Compound  Symmetry  Functional  Remark  Formation energy [eV/atom]
HgCd4Se2Te3  Imm2  LDA  -  -0.37
Ti4Si2CN  P-3m1  HSE06  doubtful: it includes the strain energy of another functional's geometry  -1.10
Cu4NbMg  F-43m  r2SCAN  -  0.08
BiPtZr6Sb  P-6  SevenNet-l3i5 (machine-learned potential)  -  -0.62
Ge11C5  P3m1  PBEsol  -  1.04
BeNaSb  P-6m2  HSE06  -  -0.24
Zn3PbSSe3  P3m1  PBEsol  -  -0.56
AlInV2O8  C2/m  PBEsol  -  -2.41
Zn4Hg2S5Se  R3m  optB88-vdW  doubtful: it includes the strain energy of another functional's geometry  -0.63
Zn2AgLa  F-43m  PBEsol+SOC  -  -0.21
BaZnGa  Imm2  HSE06  -  -0.35
PbSnIn7  P312  PET-OMAD-S (machine-learned potential)  -  0.00